Simulation summary

compound & symmetry & system & theory & remark & result \\
\hline
clean (111) surface of copper & - & Co atom (bonded to 3 C and N, and to 3 Cu of the surface) of intact adsorbed Co(CO)3(NO), at a coverage of 1.14/nm² & PBEsol ΔSCF on r2SCAN+rVV10 geometries & its lab check passed, but had no case like this; its calibration, in a metal, may not carry over; less sure for a transition metal in a compound & binding energy of the Co 2p3/2 photoemission line (zero at the Fermi level, calibrated using one measured line) 779.63 eV \\
bilayer of GaSe-type GaInS2 (S-In-Ga-S from the bottom) on HfSe2 midway between AbC AccA and AbC BaaB stacking & - & stacking order: bottom → top, anions: uppercase, in-plane lattices: strained to match & HSE06-D3(BJ) on r2SCAN+rVV10 geometries & not checked against measurements & electrostatic potential difference (vacuum above minus vacuum below) 382.8 mV \\
transition state of the gas-phase ligand exchange Rh(C2H4)2(acac) + GeH4 → RhH(C2H4)2 + GeH3OC(CH3)(CHC(CH3)(O)) & - & singlet path, step 2 of 2; acac: acetylacetonate & ωB97X-D3(BJ) & - & r_Ge–O (bond formed during the reaction) 1.94 Å; bond order (Mayer) of the Ge–O bond formed on going from reactants to products 0.54 \\
alpha-quartz SiO2 & P3221 & Mg on Si's site next to interstitial Na, charge -1 & r²SCAN & such values missed their lab check & initial-state chemical shift of the oxygen 1s binding energy for one atom 3.0 Å from the centre of the defect, referenced to the perfect lattice -0.64 eV; initial-state chemical shift of the silicon 2p binding energy for one atom 3.0 Å from the centre of the defect, referenced to the perfect lattice -1.74 eV; initial-state chemical shift of the oxygen 1s binding energy for one atom 3.1 Å from the centre of the defect, referenced to the perfect lattice -3.09 eV; initial-state chemical shift of the oxygen 1s binding energy for one atom 3.5 Å from the centre of the defect, referenced to the perfect lattice -0.13 eV; initial-state chemical shift of the oxygen 1s binding energy for one atom 3.7 Å from the centre of the defect, referenced to the perfect lattice -0.18 eV; initial-state chemical shift of the silicon 2p binding energy for one atom 3.7 Å from the centre of the defect, referenced to the perfect lattice -0.41 eV \\
amorphous In-Zn-O with In:Zn = 1:2 & - & O atom (bonded to 2 In and 2 Zn; 3.73 Å from the defect) at an O vacancy (charge +2; the missing O was bonded to 1 In and 3 Zn; nearest metals Zn at 2.3 Å, In at 2.4 Å, Zn at 2.8 Å, Zn at 2.9 Å and Zn at 3.0 Å) & LAK on r2SCAN geometries & such values missed their lab check; a learned potential made the glass & ¹⁷O QCC (C_Q) 2.45 MHz \\
CoFe & Pm-3m, #221 & pure shear stress on the (110) plane in the [001] direction & RPBE & not checked against measurements; in PBEsol an instability sets in before the peak & engineering shear strain at peak shear stress 24.5 % \\
interstitial H near the interface of SiO2 on the polar faces of 4H-SiC (model 3) & - & 2.4 Å into the amorphous SiO2 from interface 2, the C face, (000-1), of 4H-SiC against SiO2, bonded to 1 O at charge +1, bonded to 1 O at charge -1, Fermi level at the VBM of 4H-SiC, against H2 molecules & r²SCAN & one site in one model; includes a wider rearrangement of the stack; its rebonding leaves an atom further out short of a bond; involves a charge that breaks a bond of the interface's own; the H stays a proton, with its electrons on the stack's own atoms; not checked against measurements & E_form(q = 0) -0.10 eV; E_form(q = -1) 1.48 eV \\
Rh(acac)3* → Rh(acac)2* + acac* step on rhodium (111) bearing 5.7 adsorbed CO per nm² & - & 1.57 nm² cell, acac: acetylacetonate & RPBE//rev-vdW-DF2 & the saddle has no imaginary mode on a rigid slab; DFT didn't follow the whole path; the reactant is unbound in this method, so this means little & intrinsic activation energy of the surface step, from the adsorbed reactant 1.21 eV \\
O vacancy near the interface in HfO2/SiO2/Si(001) & - & 0.3 Å into the Si from interface 1, the upper (001) face of Si against SiO2, total charge 0, reaction: Si-Si + H2O → Si-OH + H-Si & HSE & one path at one site in one model; the molecule starts bonded to another atom; not checked against measurements & activation energy of the forward reaction 3.32 eV; reaction energy ΔE_r (E_FS − E_IS) 1.68 eV \\
pristine (001) facet of C54-type TiSi2 & - & Si atom (in C3H9Si; bonded to 3 C, and to Si of the surface) of reacted SiMe3F (split into C3H9Si (on Si and Ti) and F (on Ti)), at a coverage of 0.64/nm² & r2SCAN ΔSCF on r2SCAN+rVV10 geometries & not checked against measurements; the thin slab distorts; the surface is metastable, as it has a lower form; other products may be lower & core-level Si 2p3/2 binding-energy shift (relative to Si bonded to F and 3 C in gaseous SiMe3F, after adding the adsorbate-free surface's work function) -3.25 eV; initial-state part of the Si 2p3/2 shift (relative to Si bonded to F and 3 C in gaseous SiMe3F, after adding the adsorbate-free surface's work function) -0.31 eV; final-state (screening) part of the Si 2p3/2 shift (relative to Si bonded to F and 3 C in gaseous SiMe3F, after adding the adsorbate-free surface's work function) -2.94 eV \\
Si4O5N2 layer on the (001) surface of silicon & - & N atom (bonded to 3 Si at 1.75 to 1.88 Å; 2.9 Å from the defect's centre; 2.0 Å into the amorphous Si4O5N2 from the interface) at an N vacancy (charge 0; spin moment 1 μB; 1.6 Å into the amorphous Si4O5N2 from the interface) in a stack & r2SCAN ΔSCF on HSE06 geometries & atoms' shifts narrowly missed their lab check; one small model of the interface; the mean of any spin-split line; the carrier is trapped on other atoms nearby & nitrogen 1s binding energy minus its average over the interior of the amorphous Si4O5N2 lacking the defect 0.05 eV \\
the reaction Al(CH3)* → Al* + CH3* on Al/Rh-terminated RhAl(110) precovered with 15.8 Al per nm² & - & 1.01 nm² cell & optB88-vdW//rev-vdW-DF2 & the same calculation in rev-vdW-DF2 missed its lab check on clean surfaces' barriers & ΔE_TS relative to the clean surface (gas-phase reference for both) 0.64 eV \\
amorphous In-Ga oxide (In:Ga = 1:5) & - & Ga atom (bonded to 4 O; to 5 O without the defect; 3.70 Å from the defect) at an O vacancy (charge 0; the missing O was bonded to 1 In and 2 Ga; nearest metals Ga at 1.3 Å, Ga at 1.4 Å, In at 2.6 Å, Ga at 3.3 Å and In at 3.7 Å) & r²SCAN & such values missed their lab check; a learned potential made the glass; the sign means little, as η is near 1 & ⁷¹Ga quadrupole coupling constant (C_Q) -16.1 MHz; asymmetry parameter η of the electric field gradient tensor 0.90 \\
free-standing 6-cation-layer film of hexagonal P-3m1 La2O3 with (0001) faces & - & Y-doped, 1 Y for La per 53 Å² cell, dopants in the second cation plane, bare, 2 × 2 lateral supercell, indexing cell 3.9 × 3.9 × 6.1 Å & r2SCAN on r2SCAN+rVV10 geometries & not checked against measurements & solution energy (taking up bixbyite Y2O3 and giving off hexagonal La2O3) 0.269 eV per Y; doping-induced change in the vacuum level difference (dopant-side surface minus opposite surface) 0.02 eV \\
SiH2Cl2 adsorbed on Ni-terminated δ-Ni2Si(100) (axes b < a < c) precovered with 5.7 CO per nm² & - & 1.05 nm² cell & RPBE//rev-vdW-DF2 & the same calculation in rev-vdW-DF2 missed its lab check on clean surfaces; the layer rearranges into a higher form than its reference, and a lower one may exist; an adsorbed state may be short-lived; it may split as it lands & ΔΔE_ads vs. clean surface (positive = weaker binding) 0.92 eV \\
single interstitial Ge atom in a-Ni60Nb40 & - & atom relaxed after insertion at the largest voids, unweighted mean over sites & r²SCAN & a learned potential made the glass & Ge Bader charge at the local minimum -0.45 e; Bader volume of Ge at its equilibrium site 14.9 Å^3; local magnetic moment of Ge in the relaxed position 0 Bohr magnetons; nearest-neighbour distance from Ge at its equilibrium position 2.28 Å \\
reaction NiCp(NO)* → Ni(cyclo[CCHCHCHCH])(NO)* + H* on Ni/Si-terminated NiSi(111) precovered with 5.2 Cl per nm² & - & slab cell with a surface area of 1.16 nm² & harmonic transition-state theory on r2SCAN+rVV10//rev-vdW-DF2 & the same calculation in rev-vdW-DF2 missed its lab check on clean surfaces' barriers; the layer rearranges into a higher form than its reference, and a lower one may exist; the barrier may be too high, as the path starts above the reactants' lowest state; the search may have missed a lower arrangement of the layer; may be too fast, as any rise to the separated fragments isn't counted & log10 of the rate constant of the forward reaction in s⁻¹ at 200 °C -12.3; log10 of the rate constant of the forward reaction in s⁻¹ at 300 °C -7.8; log10 of the rate constant of the forward reaction in s⁻¹ at 400 °C -4.7 \\
subsurface interstitial F under the Sc-terminated ScSi(010) surface & - & axes c < a < b, the most weakly bound atom of an adsorbed layer of 5.2 F atoms/nm² (3 per cell), with the others left on the surface, most stable site 2.15 to 4.3 Å deep & rev-vdW-DF2 & - & maximum host-atom displacement induced by all F atoms in the cell 0.40 Å; lattice distortion energy of the host per cell, induced by all F atoms together 1.35 eV \\
In-Ga-Zn oxide (amorphous, 2:1:1 metal atomic ratio) & - & O atom (neighbours In at 2.03 Å (which has 5 O), In at 2.10 Å (6 O), In at 2.12 Å (6 O)), defect-free, melt-quenched sample 6, broadened by 1 eV, energy scale aligned to the experimental peak of ZnO & r2SCAN with half a core hole & such values missed their lab check; a learned potential made the glass & O K-edge onset energy (σ = 0.25 Mb) 531.36 eV; center of gravity of the O K-edge absorption from 528 to 548 eV 538.57 eV; energy of the 1st of 3 peaks in the oxygen K-edge X-ray absorption spectrum 533.9 eV; absorption peak position E_peak at the O K edge (peak 2 of 3) 538.6 eV; E_peak (O K-edge absorption, peak 3 of 3) 544.9 eV \\
amorphous Ga-Zn-O with Ga:Zn = 1:5 & - & O atom (bonded to 1 Ga and 2 Zn at 1.81 to 1.93 Å), defect-free quenched configuration #7 & r²SCAN & such values missed their lab check; a learned potential made the glass & ¹⁷O QCC (C_Q) 3.82 MHz; asymmetry parameter η of the electric field gradient tensor 0.66 \\
quartz-type GeO2 & - & aluminum replacing germanium, net spin moment: 1 μB for charge 0, 0 μB for charge -1 & HSE & - & offset ΔQ of the potential energy curve minima for charge states 0 and -1 2.56 amu^½ Å; maximum ionic displacement between the 0 and -1 charge states 0.17 Å \\
Ti2N & P42/mnm, #136 & Rh impurity, chemical potentials bounded by the elemental phases or spontaneous vacancy formation, competing compounds not considered & optB86b-vdW on r2SCAN geometries & not checked against measurements & activation energy for interstitial diffusion at equilibrium under Ti-rich conditions, referenced to the most stable site 1.76 eV; activation energy for interstitial diffusion at equilibrium under N-rich conditions, referenced to the most stable site 3.93 eV \\
N-on-O substitution near the SiO2/polar GaN interfaces & - & 5.8 Å into the amorphous SiO2 from interface 1, the Ga face, (0001), of GaN against SiO2, at a site bonded to 2 Si, Fermi level at the VBM of GaN, against N2 molecules and O2 molecules & HSE & one site in one model; not checked against measurements & E_form(q = +1) 4.81 eV; E_form(q = 0) 5.21 eV; E_form(q = -1) 7.87 eV \\
the reaction H2O* → OH* + H* on Ru(10-15) precovered with 1.8 acac per nm² & - & 1.69 nm² cell, acac: acetylacetonate & harmonic transition-state theory on optB88-vdW//rev-vdW-DF2 & the same calculation in rev-vdW-DF2 missed its lab check on clean surfaces' barriers & log10 of the reverse rate constant in s⁻¹ at 300 °C, per site at unit coverages -0.1 \\